First-principles data

## Th5FePd14 (C2/m)
r²SCAN results
G-modulus: 47 GPa
Young's modulus: 128 GPa

## tetragonal Al₂O₃ (I4/m)
r²SCAN results
density ρ: 2.69 g/cc
energy above the lowest-energy combination of other phases: 176 meV atom⁻¹
E_coh: 6.27 eV atom⁻¹
observed: Al2O3 (phase not stated): density = 3.98 g/cm³, cohesive energy = 6.39 eV per atom